DFT results

Formula	Symmetry	Method	Mean Bader charge on cesium atoms [e]	Mean Bader charge on thallium atoms [e]	Mean Bader charge on zirconium atoms [e]	Mean Bader charge on oxygen atoms [e]	Mean Bader charge on fluorine atoms [e]
Cs2TlZrOF5	I4mm	r2SCAN	0.91	0.84	2.73	-1.29	-0.82